Simulation summary

At the hybrid DFT (HSE06) level, rhombohedral NiCr2TiO6 (space group R3) shows a ΔEf of -2.43 eV/atom.